Simulation summary

* amorphous HfOF2, reaction HfCl2* + 2 F* → Hf vacancy + HfF2Cl2(g) at a top Hf atom (originally bonded to 6 F), in-plane supercell area: 1.39 nm2: ωB97M-V//r2SCAN+rVV10 (remark: not checked against measurements; one site of one small amorphous model) E_des of the etch product 3.05 eV
* chlorinated monoclinic HfO2(-111), with 9.2 Cl per nm², reaction Hf(tfac)* + 3 Cl* → Hf vacancy + HfCl3(tfac)(g) (tfac = trifluoroacetylacetonate) at a top Hf atom (originally bonded to 4 O and 3 Cl), 1.31 nm² cell: RPBE//r2SCAN+rVV10 (remark: not checked against measurements; includes the strain of a crowded layer; may include a rearrangement of the surface) E_des of the etch product -0.55 eV